DFT results

Q: What does HSE06@PBE give for a 2D slab of HfSSe in P3m1, no. 156 (4 layers)?
A: The calculated band gap is 1.40 eV.

Q: What does PBE+D3(BJ) give for Sn5CdO6 in Pm, no. 6?
A: The formation energy is -1.25 eV per atom.

Q: What does DFT (PBEsol) give for the (100) surface of tetragonal SrTiO3 in I4/mcm (5.5 Å film)?
A: The mean distance to the nearest neighbour is 1.955 Å, the distance between the film's outermost nuclei is 4.652 Å and the shortest distance between two atoms is 1.768 Å.

Task: estimate the DFT (PBEsol) result for Zn2MgO3 in C2/m, no. 12.
Answer: lattice constant a 15.61 Å, lattice constant b 3.009 Å and lattice constant c 5.203 Å

Task: estimate the PBE+D3(BJ) result for a 2D slab of ordered GaSe0.5S0.5 in P3m1, no. 156 (3 layers) (remark: doubtful).
Answer: electron affinity 3.77 eV

Task: estimate the DFT (PBE) result for AlScO3 in R-3c, no. 167.
Answer: electron effective mass 2.12 electron masses

Task: estimate the DFT-LDA result for RhMnP4 in P2/m, no. 10.
Answer: magnetic moment 0.01 μB per atom

Task: estimate the PBE+D3(BJ) result for a 2D slab of PtSnSe4 in P2/m, no. 10 (1 layer).
Answer: electron affinity 4.62 eV

Q: What does RPBE give for a neutral W-on-Bi antisite (site 2 of 2) in Bi2ZrWO8 in C2 (24-atom cell, from the pure elements) (remark: doubtful: it includes the strain energy of another functional's geometry)?
A: The formation energy is 1.54 eV.

Q: What does DFT-LDA give for the (001) surface of Ni2GeSi in P21/m (11.5 Å film)?
A: The density of states at the Fermi level is 0.424 states/eV per atom.

Q: What does HSE06@PBE give for the (010) surface of ordered GeS0.5Te0.5 in Cm, no. 8 (4.0 Å film)?
A: The calculated band gap is 1.67 eV.

Q: What does DFT (PBEsol) give for a V(Ge)⁰ center in TiGeO4 in I41/a, no. 88 (24-atom cell)?
A: The mean outward shift of the defect site's first shell of neighbours is 0.155 Å and the largest shift of a host atom is 0.168 Å.